First-principles data

r²SCAN predicts that LaCuO3 (space group R-3c) (-1.5% biaxial strain in the (10-10) plane, other dimensions held) (remark: without LO-TO splitting) has an ω_max(Γ) of 633 cm-1. PBEsol predicts that In6PSb2As3 (space group C2) has a calculated band gap of 0.00 eV. PBEsol gives KRbLaYS4 (space group P2/m) a mean clamped-ion dielectric constant of 4.915 and a polarization-averaged long-wavelength refractive index of 2.217. PBEsol predicts that Cu2CdSiSe2Te2 (space group C2) has a minimum optical phonon frequency ω_min at the Γ point (imaginary modes negative) of 43.18 cm-1. rev-vdW-DF2 predicts that K2GeAs2 (space group Ibam) (remark: doubtful: it includes the strain energy of another functional's geometry) has a formation energy from the elements of -0.40 eV per atom. HSE06 predicts that Ca2MgSe3 (space group P-3m1) has a calculated smallest valence-to-conduction band gap at the same k-point of 3.681 eV. HSE06 predicts that Heusler Co2MnGa (space group Fm-3m) (uniaxial [110] strain of +1.6%) has a mean density of states in a window of roughly ±0.2 eV centred on E_F of 0.268 states/eV per atom, a degree of spin polarisation around E_F of -7.42 % and a maximum local spin moment of 4.010 μ_B. Measurements on unstrained Co2MnGa (L21, Fm-3m) find an ordered moment of 3 μB (for Mn). LDA gives HfPtAg2 (space group I4/mmm) a volume of 16.4 Å³ per atom. PET-OMat-S+D3(BJ) (machine-learned potential) gives Tl2Ga2Se3Te (space group R3m) a minimum optical phonon frequency ω_min at the Γ point (imaginary modes negative) of 19.18 cm-1. optB86b-vdW+SOC predicts that Pt4Pd6LiCu (space group I4/mmm) has a mean density of states in a window of roughly ±0.4 eV centred on E_F of 1.206 states/eV per atom. r²SCAN predicts that cadmium tin nitride (space group I-42d) (in the unit cell of CdGeN2) (remark: without LO-TO splitting) has an ω_max(Γ) of 820 cm-1. r²SCAN gives YGaAl2N4 (space group Pmm2) (+3.6% uniaxial strain along [010]) a maximum first-shell bond length around aluminum of 1.988 angstrom and a mean lateral strain ε_lat of -1.649 %. AM05 predicts that Pd7Pb (space group I4/mmm) has a volume of 15.4 Å³ per atom. EAM (force field) predicts that TiCu5 (space group F-43m) has a bulk modulus K of 107 GPa. PBEsol gives chalcopyrite cadmium germanium diphosphide (-1% isotropic strain within the (110) plane) an E_strained − E_unstrained of 1.964 meV per atom and an average in-plane normal stress (+ tensile, − compressive) of -1.431 GPa. PET-MAD-S 1.6 (machine-learned potential) predicts that Sc2InAlN4 (space group C2/m) has a bulk modulus K of 209 GPa.